Simulation summary

* Hf₃WTi₂N₆ [No. 12], lattice fixed to that of Hf₃ZrTi₂N₆: optB88-vdW density of states within about 0.4 eV of the Fermi level 0.470 states/eV per atom
* In₈WSSe₆ [No. 156], at 1 GPa: optB88-vdW density of states within about 0.4 eV of the Fermi level 0.270 states/eV per atom